Q: What does r2SCAN+U give for Cu<sub>7</sub>YCa<sub>7</sub>KF<sub>32</sub> [P2, #3]?
A: The average volume per atom is 12.9 Å3/atom.